Formula, Symmetry, System, Method, Remark, Result
In4Nb2Ca, No. 139, -, r2SCAN, -, density of states N(E) averaged over approximately E_F ± 0.2 eV 0.550 states/eV per atom; Voigt–Reuss–Hill shear modulus 52.42 GPa; E_Hill 132.2 GPa; C11 135.9 GPa; C12 83.68 GPa; C13 54.23 GPa
rhombohedral lanthanum ferrite, -, "uniaxial ε_[11-20] = +2%, ε_⊥ = 0", r2SCAN, "doubtful: the cells may differ in a second way, such as a distortion that only some of them made, so their differences needn't come from the stated change", density of states N(E) averaged over approximately E_F ± 0.2 eV 0.122 states/eV per atom; spin polarization ratio near the Fermi energy -20.72 %; energy relative to the unstrained structure 4.058 meV per atom
FeCo2Pt4Ni, P2/m, +0.5% biaxial strain in the (100) plane, PBEsol, -, density of states N(E) averaged over approximately E_F ± 0.2 eV 1.153 states/eV per atom; spin polarization ratio near the Fermi energy -57.41 %; largest local spin magnetic moment μ_spin 2.879 μB; energy relative to the unstrained structure 0.815 meV per atom; half-trace of the in-plane stress tensor (compression negative) 2.014 GPa
PbTh, No. 141, -, PBEsol+SOC, -, density of states N(E) averaged over approximately E_F ± 0.2 eV 0.988 states/eV per atom; average band velocity magnitude at E_F 3.360 10⁵ m/s; ΔE relative to P4/mmm 66.82 meV per atom
Te2Se, No. 164, -, LDA, doubtful, density of states N(E) averaged over approximately E_F ± 0.2 eV 0.315 states/eV per atom
Au6LaSi2, No. 123, -, PBEsol, -, density of states N(E) averaged over approximately E_F ± 0.2 eV 0.356 states/eV per atom
BiSn4Ca2Sb3, No. 6, at 2 GPa, PBEsol, doubtful, density of states N(E) averaged over approximately E_F ± 0.2 eV 0.380 states/eV per atom
Co2Ge3, C2/c, -, LAK, -, density of states N(E) averaged over approximately E_F ± 0.2 eV 0.351 states/eV per atom